{"formula": "orthorhombic Ga4In4As3P5", "sg": "Amm2", "xc": "PBE0+D3(BJ)", "remark": "doubtful: it includes the strain energy of another functional's geometry", "mixing enthalpy with respect to Amm2 InGaAs2 and Amm2 InGaP2 [meV per atom]": 3.737}
{"formula": "monoclinic Ga4In4As7P", "sg": "Pm", "xc": "LDA", "remark": "doubtful: it includes the strain energy of another functional's geometry", "mixing enthalpy with respect to Amm2 InGaAs2 and Amm2 InGaP2 [meV per atom]": 3.668}